formula & space group & system & theory & formation energy from the elements [eV atom⁻¹] \\
\hline
CoPtSe$_{4}$ & P2/m & freestanding sheet, layer count 1 & LDA & -0.13 \\